{"compound": "C4H6N2S2Si", "space_group": "Pmmn", "method": "HSE06+D3", "theoretical band gap [eV]": 4.84}
{"compound": "CaGd3Cd12", "space_group": "P-6m2", "method": "HSE06", "theoretical band gap [eV]": 0.00}
{"compound": "TiSn2O6 (titanium tin oxide)", "space_group": "P312", "method": "HSE06", "theoretical band gap [eV]": 4.06}
{"compound": "C31H16Br2N9", "space_group": "P-1", "system": "at 3 GPa", "method": "B1WC", "theoretical band gap [eV]": 0.47}
{"compound": "HfNbMoS6 (hafnium niobium molybdenum sulfide)", "space_group": "R3", "method": "r²SCAN", "remark": "not the ground state", "theoretical band gap [eV]": 0.00}
{"compound": "In2Cu2Hf2Se5S", "space_group": "Pm", "system": "uniaxial strain ∥ [100]: -1.5%", "method": "HSE06", "theoretical band gap [eV]": 0.92}
{"compound": "Na2AgTlF6 (sodium silver thallium fluoride)", "space_group": "R3", "method": "r²SCAN", "theoretical band gap [eV]": 1.18}
{"compound": "tetragonal CaTiO3", "system": "strained +1.5% in shear between [100] and [001]", "method": "HSE06", "theoretical band gap [eV]": 3.81, "lab value": "unstrained CaTiO3 (Pnma): band gap = 3.4 eV (ceramic, approximate)"}
{"compound": "Cr2O3 (chromium oxide)", "space_group": "Immm", "system": "collinear up-up-down state", "method": "LDA", "theoretical band gap [eV]": 0.20, "lab value": "Cr2O3 (eskolaite, R-3c): band gap = 3.5 eV"}
{"compound": "C6H3Cl3", "space_group": "C2/c", "method": "vdW-DF3-opt2", "theoretical band gap [eV]": 3.71}
{"compound": "NiAs-type NbS", "system": "-2.25% axial strain along [11-20] at fixed cross-section", "method": "rMGGAC", "theoretical band gap [eV]": 0.00}
{"compound": "SrLiAs", "space_group": "P63/mmc", "method": "optPBE-vdW", "theoretical band gap [eV]": 1.31}